According to PET-OMAD-S (machine-learned potential), Zr substituting for Y (8-fold site) in Y5Si3 [P63/mcm] (1 in 20) has a substitution energy of 0.09 eV.
At the HSE06 level, Cl substituting for Se (site 1 of 3) in Hg2Zn6S5Se3 [R3m] (1 in 9) shows a substitution energy of 1.24 eV.
At the PBEsol level, silicon on the carbon site (SiC) in Hf4GeC2P [P-6m2] (1 in 8) shows a substitution energy of 2.55 eV.
According to HSE06, In substituting for Al in FeGa4Al [I4/mcm] (1 in 4) (remark: doubtful) has a substitution energy of 0.58 eV.
According to PET-MAD-S 1.6 (machine-learned potential), tin on the zinc site (SnZn) (14-fold site) in Zn3Cu2Nb [P4/mmm] (1 in 12) has a substitution energy of 0.77 eV.
At the r2SCAN level, indium on the palladium site (InPd) in pyrite-type PdSe2 (1 in 8) shows a substitution energy of -0.07 eV.
At the PBEsol level, zirconium on the plutonium site (ZrPu) in fluorite-type PuH2 (1 in 8) (remark: not the ground state) shows a substitution energy of -0.59 eV.
At the HSE06 level, iridium on the platinum site (IrPt) (next to 8 Cu and 4 Mo) in Cu3Pt2Mo3 [P-4m2] (1 in 8) shows a substitution energy of 0.54 eV.
According to r²SCAN+rVV10, Hg substituting for In (11-fold site) in ScAuIn5 [P4/mmm] (1 in 20) (remark: doubtful) has a substitution energy of -0.12 eV.
According to r2SCAN, indium on the aluminum site (InAl) in AlMg2NaS4 [I-42m] (1 in 8) has a substitution energy of 1.53 eV.
According to AM05, lanthanum on the barium site (LaBa) in Au2BaO2 [Fddd] (1 in 6) (remark: doubtful: it includes the strain energy of another functional's geometry) has a substitution energy of 0.19 eV.
According to SevenNet-l3i5 (machine-learned potential), Co substituting for Au in NbAu2 [P6/mmm] (1 in 18) has a substitution energy of -0.01 eV.